Calculated properties

Crystal & System & Functional & Remark & Result \\
\hline
bare CoSi2(111), ending in a Si-Co-Si trilayer & ordered monolayer of the phosphonic acid C6H7O3P (R-PO(OH)2 → RPO3H* + ½ H2, R = phenyl), packing density 4.1 molecules/nm², 2 per supercell & r2SCAN+rVV10 on rev-vdW-DF2 geometries & not checked against measurements; a proton has passed between the heads, so the equation gives their average form; includes a rearrangement of the surface & reaction energy per molecule (from the uncoated surface and the gas, negative if favourable) -2.73 eV \\
bare Pd(111) surface & ordered monolayer of the amine C8H19N (R-NH2 → RNH2*, R = octyl), packing density 3.81 molecules/nm², 1 per supercell & r2SCAN+rVV10 on rev-vdW-DF2 geometries & not checked against measurements; r2SCAN+rVV10's magnetism here may be an artefact & reaction energy per molecule (from the uncoated surface and the gas, negative if favourable) -1.73 eV; work function of the uncoated surface 5.34 eV \\
bare Rh(111) surface & ordered monolayer of the alcohol C8H18O (R-OH → RO* + ½ H2, R = octyl), packing density 5.36 molecules/nm², 1 per supercell & rev-vdW-DF2 & not checked against measurements & reaction energy per molecule (from the uncoated surface and the gas, negative if favourable) -0.80 eV; reaction energy per area (from the uncoated surface and the gas, negative if favourable) -4.3 eV/nm²; work function of the uncoated surface 5.46 eV \\
pristine AlN(101̄0) & ordered monolayer of the sulfonic acid C18H38O3S (R-SO3H → RSO3* + H*, R = octadecyl, H* on a surface anion), packing density 3.24 molecules/nm², 1 per supercell & rev-vdW-DF2 & not checked against measurements & reaction energy per molecule (from the uncoated surface and the gas, negative if favourable) -6.33 eV; reaction energy per area (from the uncoated surface and the gas, negative if favourable) -20.5 eV/nm² \\
uncoated beta-Ga₂O₃(010) & ordered monolayer of the thiol C6H6S (R-SH → RS* + H*, R = phenyl, H* on a surface anion), packing density 4.37 molecules/nm², 3 per supercell & r2SCAN+rVV10 on rev-vdW-DF2 geometries & not checked against measurements; the uncoated surface has a lower, rebuilt form & reaction energy per molecule (from the uncoated surface and the gas, negative if favourable) -2.40 eV \\
pristine RuAl(110) & ordered monolayer of the carboxylic acid C11H5F17O2 (R-COOH → RCOO* + ½ H2, R = 1H,1H,2H,2H-perfluorodecyl), packing density 3.19 molecules/nm², 2 per supercell & r2SCAN+rVV10 on rev-vdW-DF2 geometries & not checked against measurements; r2SCAN+rVV10's magnetism here may be an artefact & reaction energy per molecule (from the uncoated surface and the gas, negative if favourable) -2.13 eV; work function of the uncoated surface 4.82 eV \\
bare Al(111) surface & ordered monolayer of the amine C4H11N (R-NH2 → RNH2*, R = butyl), packing density 4.84 molecules/nm², 1 per supercell & optB88-vdW on rev-vdW-DF2 geometries & not checked against measurements; a thicker slab binds a little more weakly & reaction energy per molecule (from the uncoated surface and the gas, negative if favourable) -1.03 eV \\
bare α-Al2O3(1-102) & ordered monolayer of the alcohol C4H10O (R-OH → RO* + H*, R = butyl, H* on a surface anion), 4.11 molecules per nm², 1 per cell & BEEF-vdW on rev-vdW-DF2 geometries & not checked against measurements & reaction energy per molecule (from the uncoated surface and the gas, negative if favourable) -1.69 eV \\
pristine NiAl(110) & ordered monolayer of the thiol C11H24S (R-SH → RS* + ½ H2, R = undecyl), packing density 3.46 molecules/nm², 2 per supercell & r2SCAN+rVV10 on rev-vdW-DF2 geometries & not checked against measurements & reaction energy per molecule (from the uncoated surface and the gas, negative if favourable) -2.12 eV; work function of the uncoated surface 4.86 eV \\
pristine (110) surface of rutile TiO₂ & ordered monolayer of the phosphonic acid C12H24F3O3P (R-PO(OH)2 → RPO3H* + H*, R = 12,12,12-trifluorododecyl, H* on a surface anion), packing density 3.92 molecules/nm², 3 per supercell & BEEF-vdW on rev-vdW-DF2 geometries & not checked against measurements; sensitive to the slab's thickness; not every molecule is bonded to the surface; protons moved, so the layer isn't quite the equation's product & reaction energy per molecule (from the uncoated surface and the gas, negative if favourable) -2.40 eV \\
bare tetragonal SrTiO3(001), TiO2-ended & ordered monolayer of the thiol C8H18S (R-SH → RS* + H*, R = octyl, H* on a surface anion), packing density 4.95 molecules/nm², 3 per supercell & optB88-vdW on rev-vdW-DF2 geometries & not checked against measurements; protons moved, so the layer isn't quite the equation's product & reaction energy per molecule (from the uncoated surface and the gas, negative if favourable) -1.97 eV \\
bare Cu(110) surface & ordered monolayer of the carboxylic acid C5H10O2 (R-COOH → RCOO* + ½ H2, R = butyl), packing density 3.72 molecules/nm², 1 per supercell & r2SCAN+rVV10 on rev-vdW-DF2 geometries & not checked against measurements; a thicker slab binds a little more weakly & reaction energy per molecule (from the uncoated surface and the gas, negative if favourable) -1.67 eV \\
pristine (101̄0) surface of wurtzite ZnO & ordered monolayer of the carboxylic acid C12H22O2 (R-COOH → RCOO* + H*, R = undec-10-enyl, H* on a surface anion), packing density 2.98 molecules/nm², 1 per supercell & rev-vdW-DF2 & not checked against measurements & reaction energy per molecule (from the uncoated surface and the gas, negative if favourable) -3.08 eV; reaction energy per area (from the uncoated surface and the gas, negative if favourable) -9.2 eV/nm² \\
bare rutile SnO2(110) & ordered monolayer of the sulfonic acid C18H38O3S (R-SO3H → RSO3* + H*, R = octadecyl, H* on a surface anion), 2.33 molecules per nm², 1 per cell & BEEF-vdW on rev-vdW-DF2 geometries & not checked against measurements; sensitive to the slab's thickness & reaction energy per molecule (from the uncoated surface and the gas, negative if favourable) -3.79 eV \\
pristine (0001) surface of hexagonal La₂O₃ & ordered monolayer of C6H6O (R-OH → RO* + H*, R = phenyl, H* on a surface anion), packing density 3.74 molecules/nm², 2 per supercell & BEEF-vdW on rev-vdW-DF2 geometries & not checked against measurements; includes a rearrangement of the surface & reaction energy per molecule (from the uncoated surface and the gas, negative if favourable) -1.44 eV \\
bare Ni(111) surface & ordered monolayer of the phosphonic acid C18H39O3P (R-PO(OH)2 → RPO3* + H2, R = octadecyl), packing density 4.81 molecules/nm², 1 per supercell & BEEF-vdW on rev-vdW-DF2 geometries & not checked against measurements & reaction energy per molecule (from the uncoated surface and the gas, negative if favourable) -1.16 eV; work function of the uncoated surface 5.28 eV \\
bare Re(0001) surface & ordered monolayer of the amine C6H7N (R-NH2 → RNH2*, R = phenyl), packing density 3.81 molecules/nm², 2 per supercell & BEEF-vdW on rev-vdW-DF2 geometries & not checked against measurements; not every molecule is bonded to the surface; a ring has leant over, and binds through its carbons & reaction energy per molecule (from the uncoated surface and the gas, negative if favourable) -0.64 eV \\
pristine RuO₂(110) & ordered monolayer of the amine C4H11N (R-NH2 → RNH2*, R = butyl), packing density 5.1 molecules/nm², 2 per supercell & rev-vdW-DF2 & not checked against measurements; r2SCAN+rVV10's magnetism here may be an artefact; without spin, though the layer may be magnetic & reaction energy per molecule (from the uncoated surface and the gas, negative if favourable) -1.68 eV; reaction energy per area (from the uncoated surface and the gas, negative if favourable) -8.6 eV/nm² \\
pristine MgO(100) & ordered monolayer of the phosphonic acid C4H11O3P (R-PO(OH)2 → RPO3H* + H*, R = butyl, H* on a surface anion), packing density 3.25 molecules/nm², 2 per supercell & r2SCAN+rVV10 on rev-vdW-DF2 geometries & not checked against measurements & reaction energy per molecule (from the uncoated surface and the gas, negative if favourable) -2.81 eV \\
bare Pt(111) & ordered monolayer of the alcohol C18H38O (R-OH → RO* + ½ H2, R = octadecyl), 5 molecules per nm², 1 per cell & rev-vdW-DF2 & not checked against measurements & reaction energy per molecule (from the uncoated surface and the gas, negative if favourable) -1.02 eV; reaction energy per area (from the uncoated surface and the gas, negative if favourable) -5.1 eV/nm²; work function of the uncoated surface 5.99 eV \\
bare (001) surface of the monoclinic polymorph of HfO₂ & ordered monolayer of the phosphonic acid C6H6F9O3P (R-PO(OH)2 → RPO3H* + H*, R = 1H,1H,2H,2H-perfluorohexyl, H* on a surface anion), packing density 1.9 molecules/nm², 1 per supercell & rev-vdW-DF2 & not checked against measurements; the surface may rebuild to a lower form; protons moved, so the layer isn't quite the equation's product; includes a rearrangement of the surface & reaction energy per molecule (from the uncoated surface and the gas, negative if favourable) -4.72 eV; reaction energy per area (from the uncoated surface and the gas, negative if favourable) -8.9 eV/nm² \\
bare Au(111) surface & ordered monolayer of the sulfonic acid C6H6O3S (R-SO3H → RSO3* + ½ H2, R = phenyl), packing density 3.43 molecules/nm², 1 per supercell & r2SCAN+rVV10 on rev-vdW-DF2 geometries & not checked against measurements; without the herringbone reconstruction & reaction energy per molecule (from the uncoated surface and the gas, negative if favourable) -0.53 eV; work function of the uncoated surface 5.28 eV \\
bare Ti(0001) surface & ordered monolayer of the amine C4H11N (R-NH2 → RNH2*, R = butyl), packing density 4.49 molecules/nm², 1 per supercell & r2SCAN+rVV10 on rev-vdW-DF2 geometries & not checked against measurements; r2SCAN+rVV10's magnetism here may be an artefact; without spin, though the layer may be magnetic & reaction energy per molecule (from the uncoated surface and the gas, negative if favourable) -1.47 eV \\
bare Ta(110) surface & ordered monolayer of the carboxylic acid C12H24O2 (R-COOH → RCOO* + ½ H2, R = undecyl), packing density 3.72 molecules/nm², 2 per supercell & BEEF-vdW on rev-vdW-DF2 geometries & not checked against measurements; a carboxylate has bent over, and binds through its carbon too & reaction energy per molecule (from the uncoated surface and the gas, negative if favourable) -3.63 eV \\